Simulation summary

PET-OMAD-S (machine-learned potential) gives Ti4HfCN4 [R3m] an enthalpy of formation of -1.76 eV per atom.